Relaxed structures from a DFT study of Mg at the Σ13 (510)[001] symmetric tilt grain boundary in fcc Al

They can include metastable forms and reference structures, such as a clean host or a free molecule. Learned potentials proposed many of the starting structures, and made any amorphous part.

A bicrystal and its third vector (Al203Mg), relaxed in r2SCAN:
204
Lattice="11.984 0 0.0001 0 10.1844 -0.0041 0.0002 -0.011 27.5957" pbc="T T T"
Al 0.993 0.703 0.147
Al 4.986 0.703 0.147
Al 8.983 0.703 0.147
Al 0.993 6.834 0.114
Al 4.986 6.833 0.112
Al 8.983 6.833 0.112
Al 2.991 8.908 0.146
Al 6.985 8.91 0.146
Al 10.979 8.908 0.146
Al 2.99 4.814 0.563
Al 6.985 4.811 0.571
Al 10.979 4.814 0.563
Al 0.993 2.983 1.511
Al 4.985 2.983 1.51
Al 8.984 2.983 1.51
Al 2.989 0.991 1.916
Al 6.985 0.995 1.915
Al 10.98 0.991 1.916
Al 0.993 9.091 2.159
Al 4.987 9.089 2.158
Al 8.982 9.089 2.158
Al 2.99 7.162 2.331
Al 6.985 7.161 2.329
Al 10.979 7.162 2.331
Al 0.993 5.337 2.775
Al 4.986 5.336 2.776
Al 8.983 5.336 2.776
Al 2.989 3.387 3.328
Al 6.985 3.387 3.327
Al 10.98 3.387 3.327
Al 0.993 1.351 3.806
Al 4.985 1.352 3.803
Al 8.984 1.352 3.803
Al 2.989 9.531 4.122
Al 6.985 9.533 4.118
Al 10.98 9.531 4.122
Al 0.993 7.587 4.456
Al 4.986 7.586 4.453
Al 8.984 7.586 4.453
Al 2.988 5.686 4.837
Al 6.985 5.686 4.836
Al 10.981 5.686 4.837
Al 0.993 3.746 5.281
Al 4.986 3.745 5.275
Al 8.983 3.745 5.275
Al 2.988 1.763 5.706
Al 6.985 1.761 5.699
Al 10.981 1.763 5.706
Al 0.993 9.954 6.09
Al 4.986 9.955 6.083
Al 8.983 9.955 6.083
Al 6.985 7.988 6.445
Al 2.988 7.986 6.455
Al 10.981 7.986 6.455
Al 4.982 6.039 6.85
Al 8.988 6.039 6.85
Al 0.993 6.04 6.861
Al 6.985 4.1 7.241
Al 2.987 4.104 7.254
Al 10.982 4.104 7.254
Al 0.993 2.158 7.666
Al 4.986 2.155 7.653
Al 8.983 2.155 7.653
Al 2.988 0.182 8.032
Al 6.985 0.177 8.024
Al 10.981 0.183 8.032
Al 0.993 8.373 8.421
Al 4.983 8.376 8.406
Al 8.986 8.376 8.406
Al 2.984 6.4 8.844
Al 6.985 6.4 8.803
Al 10.985 6.4 8.844
Al 0.993 4.471 9.301
Al 4.987 4.46 9.272
Al 8.982 4.46 9.272
Al 2.988 2.564 9.644
Al 6.985 2.551 9.624
Al 10.982 2.564 9.644
Al 0.993 0.601 9.994
Al 4.985 0.606 9.981
Al 8.984 0.606 9.981
Al 2.985 8.783 10.325
Al 6.985 8.779 10.315
Al 10.984 8.783 10.325
Al 5.007 6.761 10.769
Al 8.962 6.761 10.769
Al 0.993 6.752 10.858
Al 6.985 4.814 11.289
Al 3.006 4.82 11.352
Al 10.963 4.82 11.352
Al 0.993 3.003 11.784
Al 4.998 2.992 11.762
Al 8.971 2.992 11.762
Al 6.985 1.046 11.924
Al 2.993 1.052 11.927
Al 10.977 1.052 11.927
Al 0.993 9.12 12.228
Al 5.002 9.139 12.194
Al 8.967 9.139 12.194
Al 3.098 7.138 12.663
Al 6.984 7.072 12.679
Al 10.87 7.138 12.663
Al 0.993 1.27 13.945
Al 5.015 1.262 13.945
Al 8.955 1.262 13.945
Al 3.055 3.259 13.928
Al 10.915 3.258 13.928
Al 6.985 3.351 13.91
Mg 0.993 5.376 13.95
Al 3.006 9.504 13.947
Al 6.985 9.469 13.947
Al 10.964 9.504 13.947
Al 4.971 5.355 14.341
Al 8.998 5.355 14.34
Al 3.012 7.212 15.299
Al 6.985 7.184 15.299
Al 10.957 7.212 15.299
Al 0.993 9.182 15.701
Al 4.992 9.184 15.721
Al 8.977 9.185 15.722
Al 2.993 1.085 15.968
Al 6.985 1.079 15.967
Al 10.977 1.085 15.968
Al 0.993 3.031 16.107
Al 4.999 3.009 16.139
Al 8.971 3.009 16.139
Al 2.998 4.845 16.546
Al 10.971 4.845 16.546
Al 6.985 4.843 16.576
Al 0.993 6.785 17.091
Al 4.993 6.788 17.126
Al 8.977 6.788 17.126
Al 2.987 8.827 17.605
Al 6.985 8.822 17.606
Al 10.983 8.827 17.605
Al 4.988 0.642 17.929
Al 8.981 0.642 17.929
Al 0.993 0.651 17.917
Al 2.99 2.596 18.252
Al 6.985 2.591 18.26
Al 10.98 2.596 18.252
Al 0.993 4.496 18.616
Al 4.986 4.492 18.63
Al 8.984 4.492 18.63
Al 2.99 6.435 19.069
Al 6.985 6.431 19.078
Al 10.98 6.435 19.07
Al 0.993 8.417 19.497
Al 4.987 8.416 19.504
Al 8.983 8.417 19.504
Al 2.989 0.226 19.887
Al 6.985 0.224 19.89
Al 10.981 0.226 19.887
Al 0.993 2.193 20.249
Al 4.987 2.193 20.255
Al 8.983 2.193 20.255
Al 2.988 4.139 20.648
Al 10.981 4.139 20.648
Al 6.985 4.138 20.653
Al 0.993 6.076 21.041
Al 4.985 6.076 21.043
Al 8.985 6.076 21.043
Al 2.99 8.026 21.454
Al 6.985 8.026 21.457
Al 10.98 8.026 21.454
Al 0.993 10.003 21.832
Al 4.987 10.004 21.835
Al 8.983 10.004 21.835
Al 2.99 1.805 22.215
Al 6.985 1.803 22.219
Al 10.98 1.805 22.215
Al 0.993 3.777 22.623
Al 4.988 3.778 22.626
Al 8.982 3.778 22.626
Al 2.99 5.715 23.071
Al 6.985 5.715 23.074
Al 10.98 5.715 23.071
Al 0.993 7.627 23.429
Al 4.986 7.626 23.43
Al 8.984 7.626 23.43
Al 2.991 9.579 23.792
Al 6.985 9.577 23.793
Al 10.98 9.579 23.792
Al 0.993 1.4 24.133
Al 4.986 1.402 24.135
Al 8.984 1.402 24.135
Al 2.991 3.419 24.598
Al 6.985 3.418 24.599
Al 10.979 3.419 24.598
Al 0.993 5.36 25.095
Al 4.987 5.359 25.091
Al 8.983 5.359 25.091
Al 2.991 7.173 25.565
Al 6.985 7.172 25.567
Al 10.979 7.173 25.565
Al 0.993 9.123 25.729
Al 4.987 9.121 25.73
Al 8.983 9.121 25.73
Al 2.99 1.056 26.013
Al 6.985 1.057 26.014
Al 10.98 1.056 26.013
Al 0.993 3.102 26.49
Al 4.985 3.104 26.491
Al 8.985 3.104 26.491

A bicrystal and its third vector (Al204), relaxed in r2SCAN:
204
Lattice="11.984 0 0 0 10.1844 0 0 0 27.5952" pbc="T T T"
Al 0.999 0.694 0.146
Al 4.993 0.694 0.146
Al 8.988 0.694 0.146
Al 0.999 6.821 0.108
Al 4.993 6.821 0.108
Al 8.988 6.821 0.108
Al 2.996 8.898 0.143
Al 6.991 8.898 0.143
Al 10.985 8.898 0.143
Al 2.996 4.799 0.567
Al 6.991 4.799 0.567
Al 10.985 4.799 0.567
Al 0.999 2.97 1.513
Al 4.993 2.97 1.513
Al 8.988 2.97 1.513
Al 2.996 0.979 1.917
Al 6.991 0.979 1.917
Al 10.985 0.979 1.917
Al 0.999 9.078 2.156
Al 4.993 9.078 2.156
Al 8.988 9.078 2.156
Al 2.996 7.15 2.328
Al 6.991 7.15 2.328
Al 10.985 7.15 2.328
Al 0.999 5.324 2.775
Al 4.993 5.324 2.775
Al 8.988 5.324 2.775
Al 2.996 3.375 3.327
Al 6.991 3.375 3.327
Al 10.985 3.375 3.327
Al 0.999 1.337 3.805
Al 4.993 1.337 3.805
Al 8.988 1.337 3.805
Al 2.996 9.518 4.121
Al 6.991 9.518 4.121
Al 10.985 9.518 4.121
Al 0.999 7.575 4.452
Al 4.993 7.575 4.452
Al 8.988 7.575 4.452
Al 2.996 5.675 4.835
Al 6.991 5.675 4.835
Al 10.985 5.675 4.835
Al 0.999 3.732 5.276
Al 4.993 3.732 5.276
Al 8.988 3.732 5.276
Al 2.996 1.747 5.705
Al 6.991 1.747 5.705
Al 10.985 1.747 5.705
Al 0.999 9.94 6.088
Al 4.993 9.94 6.088
Al 8.988 9.94 6.088
Al 2.996 7.976 6.453
Al 6.991 7.976 6.453
Al 10.985 7.976 6.453
Al 0.999 6.029 6.852
Al 4.993 6.029 6.852
Al 8.988 6.029 6.852
Al 2.996 4.09 7.245
Al 6.991 4.09 7.245
Al 10.985 4.09 7.245
Al 0.999 2.14 7.657
Al 4.993 2.14 7.657
Al 8.988 2.14 7.657
Al 2.996 0.164 8.035
Al 6.991 0.164 8.035
Al 10.985 0.164 8.035
Al 0.999 8.363 8.417
Al 4.993 8.363 8.417
Al 8.988 8.363 8.417
Al 2.996 6.391 8.827
Al 6.991 6.391 8.827
Al 10.985 6.391 8.827
Al 0.999 4.453 9.273
Al 4.993 4.453 9.273
Al 8.988 4.453 9.273
Al 2.996 2.542 9.631
Al 6.991 2.542 9.631
Al 10.985 2.542 9.631
Al 0.999 0.589 9.993
Al 4.993 0.589 9.993
Al 8.988 0.589 9.993
Al 2.996 8.767 10.335
Al 6.991 8.767 10.335
Al 10.985 8.767 10.335
Al 0.999 6.748 10.802
Al 4.993 6.748 10.802
Al 8.988 6.748 10.802
Al 2.996 4.809 11.295
Al 6.991 4.809 11.295
Al 10.985 4.809 11.295
Al 0.999 2.995 11.762
Al 4.993 2.995 11.762
Al 8.988 2.995 11.762
Al 2.996 1.045 11.929
Al 6.991 1.045 11.929
Al 10.985 1.045 11.929
Al 0.999 9.112 12.214
Al 4.993 9.112 12.214
Al 8.988 9.112 12.214
Al 2.996 7.064 12.696
Al 6.991 7.064 12.696
Al 10.985 7.064 12.696
Al 0.999 1.286 13.941
Al 4.993 1.286 13.941
Al 8.988 1.286 13.941
Al 2.996 3.364 13.905
Al 6.991 3.364 13.905
Al 10.985 3.364 13.905
Al 2.996 9.491 13.944
Al 6.991 9.491 13.944
Al 10.985 9.491 13.944
Al 0.999 5.386 14.365
Al 4.993 5.386 14.365
Al 8.988 5.386 14.365
Al 2.996 7.214 15.31
Al 6.991 7.214 15.31
Al 10.985 7.214 15.31
Al 0.999 9.205 15.715
Al 4.993 9.205 15.715
Al 8.988 9.205 15.715
Al 2.996 1.107 15.954
Al 6.991 1.107 15.954
Al 10.985 1.107 15.954
Al 0.999 3.035 16.125
Al 4.993 3.035 16.125
Al 8.988 3.035 16.125
Al 2.996 4.86 16.573
Al 6.991 4.86 16.573
Al 10.985 4.86 16.573
Al 0.999 6.809 17.124
Al 4.993 6.809 17.124
Al 8.988 6.809 17.124
Al 2.996 8.847 17.603
Al 6.991 8.847 17.603
Al 10.985 8.847 17.603
Al 0.999 0.666 17.918
Al 4.993 0.666 17.918
Al 8.988 0.666 17.918
Al 2.996 2.609 18.25
Al 6.991 2.609 18.25
Al 10.985 2.609 18.25
Al 0.999 4.51 18.633
Al 4.993 4.51 18.633
Al 8.988 4.51 18.633
Al 2.996 6.453 19.074
Al 6.991 6.453 19.074
Al 10.985 6.453 19.074
Al 0.999 8.437 19.502
Al 4.993 8.437 19.502
Al 8.988 8.437 19.502
Al 2.996 0.244 19.885
Al 6.991 0.244 19.885
Al 10.985 0.244 19.885
Al 0.999 2.209 20.25
Al 4.993 2.209 20.25
Al 8.988 2.209 20.25
Al 2.996 4.156 20.649
Al 6.991 4.156 20.649
Al 10.985 4.156 20.649
Al 0.999 6.094 21.042
Al 4.993 6.094 21.042
Al 8.988 6.094 21.042
Al 2.996 8.044 21.455
Al 6.991 8.044 21.455
Al 10.985 8.044 21.455
Al 0.999 10.021 21.833
Al 4.993 10.021 21.833
Al 8.988 10.021 21.833
Al 2.996 1.822 22.214
Al 6.991 1.822 22.214
Al 10.985 1.822 22.214
Al 0.999 3.794 22.625
Al 4.993 3.794 22.625
Al 8.988 3.794 22.625
Al 2.996 5.732 23.071
Al 6.991 5.732 23.071
Al 10.985 5.732 23.071
Al 0.999 7.642 23.429
Al 4.993 7.642 23.429
Al 8.988 7.642 23.429
Al 2.996 9.595 23.791
Al 6.991 9.595 23.791
Al 10.985 9.595 23.791
Al 0.999 1.418 24.133
Al 4.993 1.418 24.133
Al 8.988 1.418 24.133
Al 2.996 3.436 24.599
Al 6.991 3.436 24.599
Al 10.985 3.436 24.599
Al 0.999 5.375 25.092
Al 4.993 5.375 25.092
Al 8.988 5.375 25.092
Al 2.996 7.19 25.56
Al 6.991 7.19 25.56
Al 10.985 7.19 25.56
Al 0.999 9.139 25.726
Al 4.993 9.139 25.726
Al 8.988 9.139 25.726
Al 2.996 1.072 26.012
Al 6.991 1.072 26.012
Al 10.985 1.072 26.012
Al 0.999 3.12 26.493
Al 4.993 3.12 26.493
Al 8.988 3.12 26.493

A bicrystal and its third vector (Al67Mg), relaxed in r2SCAN:
68
Lattice="3.9947 0 -0.0002 0 10.1844 -0.0068 -0.0015 -0.0183 27.5937" pbc="T T T"
Al 0.998 0.713 0.15
Al 0.998 6.851 0.12
Al 2.995 8.922 0.15
Al 2.995 4.833 0.537
Al 0.998 3.002 1.509
Al 2.995 1.007 1.922
Al 0.998 9.105 2.161
Al 2.995 7.176 2.331
Al 0.998 5.348 2.771
Al 2.995 3.394 3.333
Al 0.998 1.36 3.813
Al 2.995 9.544 4.123
Al 0.998 7.594 4.455
Al 2.995 5.687 4.837
Al 0.997 3.747 5.284
Al 2.995 1.772 5.707
Al 0.997 9.959 6.082
Al 2.995 7.994 6.452
Al 0.997 6.04 6.859
Al 2.995 4.106 7.264
Al 0.997 2.16 7.661
Al 2.995 0.193 8.022
Al 0.997 8.379 8.406
Al 2.994 6.404 8.835
Al 0.997 4.465 9.294
Al 2.994 2.564 9.65
Al 0.997 0.601 9.975
Al 2.994 8.788 10.297
Al 0.997 6.746 10.804
Al 2.994 4.804 11.396
Al 0.997 2.964 11.78
Al 2.994 1.025 11.916
Al 0.997 9.142 12.191
Al 2.995 7.182 12.62
Al 2.993 3.148 13.947
Al 0.997 1.213 13.954
Mg 0.997 5.312 13.952
Al 2.994 9.481 13.954
Al 2.994 7.185 15.291
Al 0.997 9.148 15.719
Al 2.994 1.029 15.99
Al 0.996 2.969 16.124
Al 2.993 4.809 16.514
Al 0.996 6.754 17.108
Al 2.994 8.795 17.612
Al 0.996 0.608 17.933
Al 2.993 2.567 18.257
Al 0.996 4.47 18.612
Al 2.993 6.411 19.074
Al 0.996 8.388 19.501
Al 2.993 0.201 19.889
Al 0.996 2.167 20.251
Al 2.993 4.115 20.645
Al 0.996 6.049 21.04
Al 2.993 8.004 21.456
Al 0.996 9.977 21.834
Al 2.993 1.781 22.21
Al 0.996 3.753 22.617
Al 2.993 5.693 23.072
Al 0.996 7.609 23.431
Al 2.993 9.563 23.791
Al 0.996 1.379 24.123
Al 2.993 3.4 24.592
Al 0.995 5.35 25.101
Al 2.993 7.162 25.575
Al 0.995 9.111 25.728
Al 2.993 1.042 26.006
Al 0.995 3.09 26.486

A bicrystal and its third vector (Al68), relaxed in r2SCAN:
68
Lattice="3.9947 0 0 0 10.1844 0 0 0 27.6504" pbc="T T T"
Al 0.999 0.712 0.148
Al 0.999 6.851 0.111
Al 2.996 8.919 0.148
Al 2.996 4.83 0.542
Al 0.999 2.994 1.514
Al 2.996 0.997 1.928
Al 0.999 9.104 2.162
Al 2.996 7.174 2.332
Al 0.999 5.342 2.772
Al 2.996 3.386 3.338
Al 0.999 1.35 3.821
Al 2.996 9.534 4.13
Al 0.999 7.587 4.458
Al 2.996 5.681 4.843
Al 0.999 3.736 5.293
Al 2.996 1.756 5.718
Al 0.999 9.948 6.099
Al 2.996 7.985 6.463
Al 0.999 6.034 6.866
Al 2.996 4.095 7.264
Al 0.999 2.143 7.679
Al 2.996 0.172 8.05
Al 0.999 8.371 8.429
Al 2.996 6.398 8.838
Al 0.999 4.455 9.294
Al 2.996 2.541 9.656
Al 0.999 0.586 10.014
Al 2.996 8.769 10.347
Al 0.999 6.747 10.819
Al 2.996 4.798 11.33
Al 0.999 2.982 11.799
Al 2.996 1.032 11.954
Al 0.999 9.106 12.231
Al 2.996 7.058 12.716
Al 2.996 3.334 13.936
Al 0.999 1.265 13.974
Al 2.996 9.472 13.973
Al 0.999 5.354 14.367
Al 2.996 7.19 15.339
Al 0.999 9.188 15.753
Al 2.996 1.08 15.987
Al 0.999 3.011 16.157
Al 2.996 4.842 16.597
Al 0.999 6.798 17.164
Al 2.996 8.834 17.646
Al 0.999 0.65 17.956
Al 2.996 2.598 18.283
Al 0.999 4.503 18.668
Al 2.996 6.449 19.118
Al 0.999 8.429 19.543
Al 2.996 0.236 19.924
Al 0.999 2.199 20.288
Al 2.996 4.15 20.691
Al 0.999 6.089 21.089
Al 2.996 8.042 21.504
Al 0.999 10.013 21.876
Al 2.996 1.813 22.254
Al 0.999 3.786 22.664
Al 2.996 5.729 23.119
Al 0.999 7.643 23.481
Al 2.996 9.598 23.839
Al 0.999 1.416 24.172
Al 2.996 3.438 24.644
Al 0.999 5.387 25.155
Al 2.996 7.203 25.624
Al 0.999 9.153 25.779
Al 2.996 1.079 26.057
Al 0.999 3.126 26.541
